Computed values

| Crystal | Space group | Theory | Mean atomic volume [A^3/atom] |
|---|---|---|---|
| tetragonal NbCsN2 | No. 122 | r2SCAN+rVV10 | 20.8 |